Calculated properties

Task: estimate the GGA-PBEsol result for a (100) slab of θ-Al2O3 (t_film = 5.7 Å).
Answer: calculated min. direct gap 4.317 eV
As measured, bulk Al2O3 (hR10, R-3c) has a band gap of 8.7 eV (ceramic, >99% purity).

Q: What does r2SCAN+rVV10+SOC give for a platinum-for-indium substitution (Pt_In) in rhombohedral AgInSe2 (R-3m) (1 out of 7) (remark: doubtful: it includes the strain energy of another functional's geometry)?
A: The ΔE_sub is 0.93 eV.